Simulation summary

Q: What does RPBE on r²SCAN geometries give for Ge_i migration in TaN in No. 189 (remark: not checked against measurements; may not be converged with the cell's size)?
A: The solution energy at the highest saddle point, relative to bulk Ge is 10.94 eV.